Simulation summary

According to r²SCAN, Ta-site Sn in TaP (space group I41md) (1 of 18 replaced) has a substitution energy of 4.88 eV.
At the HSE06 level, a neutral Sb vacancy (4-fold site) in Sr2Pd4SnSb3 (space group P-4m2) (relative to the pure elements, supercell of 30 atoms) (remark: doubtful: it includes the strain energy of another functional's geometry) shows a formation energy of 1.76 eV.
According to r2SCAN+SOC, Hf substituting for Sc in Sc4Zr (space group C2/m) (1 in 24) has a density of states within about 0.4 eV of the Fermi level of 1.449 states/eV per atom.
At the r²SCAN level, Pt4Zn3Au (space group Fmm2) shows a transverse speed of sound in a polycrystal of 1.560 km/s and an elastic Debye temperature of 213.3 K.
According to HSE06, the neutral O interstitial in Ga8P3As5 (space group R3m) (supercell of 48 atoms) has a calculated widest gap near the Fermi level of 1.626 eV and a calculated gap between filled and empty levels of 1.626 eV.
According to HSE06, As-site P (site 3 of 3) in In8As7Sb (space group R3) (1 of 14 replaced) (remark: doubtful: the k-points may have missed a band edge, or a crossing of bands) has a calculated gap between filled and empty levels of 0.039 eV.
According to rVV10, a neutral Ge-on-Cu antisite (site 1 of 3) in Cu5Ge (space group Cmmm) (36-atom cell) has a density of states within about 0.4 eV of the Fermi level of 0.290 states/eV per atom.
At the r²SCAN level, LuIrAl (space group P-62m) shows a density of states within about 0.4 eV of the Fermi level of 0.563 states/eV per atom.
According to HISS, Pt5Zn6 (space group Immm) has a density of states within about 0.4 eV of the Fermi level of 0.170 states/eV per atom.
At the HSEsol+SOC level, Ga4AlP3Sb2 (space group Cm) shows an electron effective mass of 0.24 electron masses.
At the LDA level, Zn-site Sb in BeZnSi2P4 (space group I-4) (1 of 4 replaced) (remark: doubtful: it includes the strain energy of another functional's geometry) shows a substitution energy of 3.36 eV.
According to r²SCAN, Pt-site Zn in Fe2PtPd (space group P2/m) (1 of 8 replaced) has a density of states within about 0.4 eV of the Fermi level of 0.605 states/eV per atom, a spin polarisation near the Fermi level of -59.34 %, a net spin moment of the cell of 55.33 μB and a largest spin moment on one atom of 3.262 μB.